Simulation summary

ωB97M-V/SMD//B3LYP-D4 gives the aqueous cleavage of the Si-N bond of Si(NH2)3-NHSiH3 (a cluster model of silicon nitride) by two HF (3 further explicit waters, etchant at 1 mol/L, its parts already together, an alternative to the lowest path found, associative path) (remark: this method missed its lab check; ωB97M-V's Si-N barriers are far below those from measured etch rates) a Gibbs energy barrier at 25 °C (largest rise from the reactants or any minimum reached first) of 46.7 kJ/mol.
HSE06 on r2SCAN+rVV10 geometries gives O-deficient, Ba-doped monoclinic ZrO₂ (P21/c), 6.25% of cation sites holding Ba and 3.12% of O sites empty for charge neutrality (zero external stress, random alloy modelled by one Zr₃₀Ba₂O₆₂ SQS) (remark: not checked against measurements) a highest filled level relative to the polar Pca21 phase's (aligned at the anions) of -0.04 eV and a lowest empty level relative to the polar Pca21 phase's (aligned at the anions) of 0.04 eV.
ωB97M-V/SMD//B3LYP-D4 predicts that Ge–Sn bond cleavage in GeH₃-SnH₃ (a cluster model of GeSn) by F⁻ in aqueous solution (direct mechanism with no adduct intermediate, 3 additional explicit waters, etchant concentration 1 mol/L) (remark: this method missed its lab check) has a Gibbs energy barrier at 25 °C (largest rise from the reactants or any minimum reached first) of 145.7 kJ/mol, a log10 of the Eyring rate per bond in s⁻¹ (25 °C, 1 mol/L of etchant) of -12.7 and a log10 of the second-order Eyring rate constant per bond in L mol⁻¹ s⁻¹ (25 °C, dilute limit) of -12.7.
r2SCAN ΔSCF gives a Hf atom (bonded to 4 O at 2.03 to 2.17 Å and 3 W at 3.03 to 3.61 Å; 3.0 Å into the monoclinic HfO2(010) from the electrode's outer plane) in a stack of monoclinic HfO2(010) between W(110) electrodes (remark: atoms' shifts narrowly missed their lab check; one small model of the interface; a final state screened by an electron from the metal, up to 1 eV under the poorly screened one; the oxide's binding energies are probably too high) a difference of the Hf 4f binding energy from that of gaseous HfF4 (the solid's counted from the Fermi level, and the gas's from the vacuum level) of -9.08 eV.
PW6B95-D3(BJ)//ωB97X-D3(BJ) gives gas-phase silyl group transfer between AlH(CH₃)₂ and SiH₂Cl₂ producing Al(SiHCl₂)(CH₃)₂ and H₂ (remark: not checked against measurements) an activation enthalpy at 298 K (from separated reactants, singlet path) of 89.5 kJ/mol.
LAK on r2SCAN geometries gives 3C-SiC (F-43m) with Sb on 3.7% of the C sites (1.8×10²¹ cm⁻³) (periodic array of neutral dopants, at the undoped r2SCAN lattice, no spin-orbit coupling) (remark: not checked against measurements) a number of free electrons per dopant of 1.
ωB97X-D3(BJ) gives the complex of GaH(C₂H₅)₂ with BH₂CH₂CH₃ formed when Ga(C₂H₅)₃ and BH₃ exchange ligands in the gas phase (spin multiplicity 1) an entropy at 298 K and 1 bar relative to the separated reactants of -155.0 J/(mol K), a Ga-B distance (additional bond between the two reactants) of 2.22 Å, a Ga-B Mayer bond order (additional bond between the two reactants) of 0.34, a Ga-H distance (additional bond between the two reactants) of 1.79 Å, a Ga-H Mayer bond order (additional bond between the two reactants) of 0.42 and a total Hirshfeld charge on the first reactant's atoms of 0.18 e.
r2SCAN with semicore states gives an In atom (bonded to 5 O at 2.09 to 2.24 Å) in amorphous oxide with a metal composition of In:Ga:Zn = 2:2:1 (pristine, quenched model 4) (remark: such values missed their lab check, which had only other elements; a learned potential made the glass) a quadrupole coupling C_Q of ¹¹⁵In of 272 MHz.